DFT results

The reaction O-H* + SnCl4 → O-SnCl3* + HCl (first ligand exchange) on a-InGaZnO4 surface with an areal OH density of 6.9 × 10¹⁴ cm⁻² (A_cell = 1.16 nm²) was studied in r2SCAN+rVV10 (remark: not checked against measurements; one patch of a glass that a learned potential made; other bonds change too), where its net energy change from isolated reactants to isolated products equals -0.74 eV.